First-principles data

r2SCAN gives CGa₂Ni₅ (Cmmm) a ΔEf of -0.14 eV per atom.
DD-r²SCANH with spin-orbit coupling gives MoSe2 (P31m) an excess of the smallest direct bandgap over the fundamental bandgap at the DD-r2SCANH level of 0.07 eV.
DD-RSH-CAM with spin-orbit coupling gives AsH₄Si₂ (R3̄) a calculated excess of the smallest direct bandgap over the fundamental bandgap at the DD-RSH-CAM level of 0.05 eV.
r2SCAN predicts that the (101̄2) O₆PtSbY surface (P3̄1c) has a molecular adsorption energy of H₂O with the functional used of -1.61 eV.
r²SCAN+rVV10 gives the (100) BiF₃In₂O₃ surface (Pbcm) a surface energy per unit area of 0.38 J/m^2.
r2SCAN gives the (0001) MoN₅Si₂Ta surface (P3m1) a surface energy per unit area of 0.06 J/m^2.
r2SCAN gives Co₄ILa₃Si₄ (I4̄m2) an atomic volume of 20.6 Å3/atom.
r2SCAN predicts that BaO (P63/mmc) has an atomic volume of 24.9 Å3/atom.
r2SCAN predicts that Ca3Y2SiS4 (C2/m) has a shear modulus of elasticity of 45 GPa and an E of 110 GPa.
r²SCAN, quasi-harmonic to first order gives Co₂MnNb (Fm3̄m) a direction-averaged linear expansion coefficient αL(300 K) computed with the r2SCAN functional of 7.7 ×10⁻⁶ K⁻¹, a linear thermal expansivity α averaged from 300 K to 1000 K using the r2SCAN meta-GGA of 8.1 ×10⁻⁶ K⁻¹, a thermodynamic Gruneisen parameter γth at T = 300 K from the r2SCAN meta-GGA of 1.46 and a r2SCAN thermal pressure coefficient at 300 K of 4.25 MPa/K.
r2SCAN gives the (0001) surface of ScH2I (P-3m1) a VBM depth below vacuum of 4.29 eV.
DD-RSH-CAM with spin-orbit coupling predicts that AgBCuGaS₄ (I4̄) has a calculated excess of the smallest direct bandgap over the fundamental bandgap at the DD-RSH-CAM level of 0.12 eV.
As measured, HgS (F-43m) has a density of 7.73 g/cm³ (cubic, black, 293 K) and a cohesive energy of 95 kcal/mol (four-coordinate structure). r2SCAN gives metacinnabar (HgS) a mass per unit volume of 7.42 g/cm³, a crystal binding energy relative to isolated atoms of 1.92 eV per atom and a Fermi-level density of states of 0.004 per eV per atom.
r2SCAN gives B20 FeGe (P213) an average formation energy E_f for a vacancy set of 0.69 eV.
r2SCAN gives the (010) Ge₂La₂SiSr surface (Cmcm) (remark: on (010), next to La and Si) an activation barrier Ea for N₂(ads) dissociation calculated with the r2SCAN functional of 0.45 eV, a N₂ dissociation TS energy (r2SCAN) of -0.70 eV and a r2SCAN dissociative adsorption energy of N₂ (adjacent fragments) of -2.73 eV.
r2SCAN predicts that a dilute Cu solute in Ti2BC (Pmma) has a solution energy of Cu of 1.33 eV, a dissolution energy of copper at saturation of 1.43 eV, a relaxation volume of the Cu solute of 11.0 Å³ and a heat of solution at saturation minus that from the element of 0.10 eV.
r²SCAN+rVV10 predicts that Cr₈P₈RbSr₅ (Cm) has an exfoliation energy normalised by in-plane area of 34.0 meV/Å² and an exfoliation energy excluding the vdW contribution of 24.9 meV/Å².
r2SCAN gives the (302̄) Pt₂ReTa₄ surface (P2₁/m) a surface energy per unit area of 2.38 J/m^2.
r²SCAN+rVV10 gives the (113̄) AsCdSeY surface (C2/m) a surface energy per unit area of 0.72 J/m^2.
r2SCAN gives Al₁₆Mg₈O₃₁ (R3m) a magnetic moment of 0.00 Bohr magnetons per atom.
GW (G₀W₀@r²SCAN) gives nitratine (NNaO₃) (start: r²SCAN) a calculated energy band gap of 7.70 eV.
r²SCAN+rVV10 gives the (0001) Mg₂SnTe₃ surface (P6₃/mmc) (remark: may be polar) a surface energy per unit area of 1.21 J/m^2.
r²SCAN+rVV10 predicts that the (100) cubic BaO₃Ti surface (Pm3̄m) has a surface energy per unit area of 1.36 J/m^2.
r2SCAN gives the (010) Al₉Rh₃Sc₂ surface (C2/c) a workfunction of 3.61 eV.